compound, system, functional, remark, result
Si(100)-(2×1):H with one H on each dimer atom, "etch step (*Si)2(*SiH)SiF + HF(g) → (*Si)2SiF2 + *SiH2 (HF breaking the Si-Si dimer bond; biaxially strained by -2%), 1.14 nm² cell", rev-vdW-DF2//r2SCAN+rVV10, not checked against measurements, binding energy of the reactant on the surface before reaction (negative if bound) -0.33 eV; ΔE from the separated reactants to the product -1.36 eV
"alpha-cristobalite SiO2 (101) surface, single silanol coverage 4.9 /nm²", "reaction O-Hf(C5H5)(NMe2)(OH)* + H2O → O-Hf(C5H5)(OH)2* + HNMe2 (co-reactant's ligand exchange; following O-H* + HfCp(NMe2)3 → O-Hf(C5H5)(NMe2)2* + HNMe2 and then O-Hf(C5H5)(NMe2)2* + H2O → O-Hf(C5H5)(NMe2)(OH)* + HNMe2; the grafted Hf is bonded to one O of the surface), 1.63 nm² cell", HSE06-D3(BJ)//r2SCAN+rVV10, not checked against measurements, "pre-reaction adsorption energy, negative when bound -0.71 eV; overall reaction energy, from separated reactants to separated products -0.54 eV; reaction energy excluding product desorption (separated reactants to adsorbed products) -1.28 eV; desorption energy E_des (gaseous product) 0.74 eV"
hydroxylated (0001) surface of α-Al2O3 with a bridging OH density of 15.3 nm⁻², "reaction O-H* + SiMe3(NEt2) → O-SiMe3* + HNEt2 (first ligand exchange), 1.37 nm² cell", rev-vdW-DF2//r2SCAN+rVV10, not checked against measurements, "pre-reaction adsorption energy, negative when bound -0.70 eV; overall reaction energy, from separated reactants to separated products -0.46 eV; overall reaction energy at the best site found, separated reactants to separated products -0.55 eV; reaction energy excluding product desorption (separated reactants to adsorbed products) -0.88 eV; desorption energy E_des (gaseous product) 0.42 eV"
otherwise H-terminated Si(001)-(2×1), "reaction AsH2C(CH3)3(g) → AsHC(CH3)3* + H* (dissociative adsorption) at the two atoms of one dimer (bare Ge and bare Ge), 2.36 nm² cell", ωB97M-V//r2SCAN+rVV10, not checked against measurements, "pre-reaction adsorption energy, negative when bound -1.34 eV; ΔE_rxn from the separated reactants to the product -2.31 eV"